crystal & space group & method & result \\
\hline
(101) chalcopyrite InGaP$_{2}$ surface & I$\bar{4}$2d, no. 122 & r²SCAN+rVV10 & γ$_{surf}$ 1.16 J/m^2 \\
CsTlCaO$_{3}$ & Cmcm, no. 63 & DD-r²SCANH with spin-orbit coupling & computed electronic band gap 3.58 eV \\
(310) Y$_{5}$CdTe$_{4}$ surface & I4/m, no. 87 & r²SCAN+rVV10 & γ$_{surf}$ 0.67 J/m^2 \\
NiTi$_{2}$O$_{5}$ & Cmcm, no. 63 & r²SCAN with the gap of HSE06, with independent particles & imaginary part of the film's refractive index at 248 nm 0.63; n$_{film}$(248 nm) 2.72 \\
CdSb$_{2}$ & I4$_{1}$22, no. 98 & r²SCAN+rVV10 & compression modulus 36 GPa \\
Cu$_{2}$SiSeS$_{2}$ & Imm2, no. 44 & r²SCAN & r2SCAN electronic dielectric constant 8.68 \\
Ta$_{8}$Al & I4/mmm, no. 139 & r²SCAN+D4 & ratio of the second-largest to the largest principal plasma energy 0.64; solar absorptance α$_{s}$ (flat surface) 36 % \\
Sc2CoAl8 & P4/mmm & r²SCAN & modulus of rigidity (G) 80 GPa; elastic modulus 190 GPa \\